[r²SCAN+rVV10] adsorbate-free Mo(110), surface Mo atom (bonded to 10 Mo, and to O of the adsorbate; 0.1 Å above the adsorbate-free surface's top heavy atom; one of 2 alike) beside intact adsorbed tBuOH, coverage 0.89 × 10¹⁴ cm⁻²: minimum Mo–Mo bond length = 2.67 Å, max. Mo-Mo bond distance = 3.18 Å, length of the Mo-O bond to the adsorbed species = 2.40 Å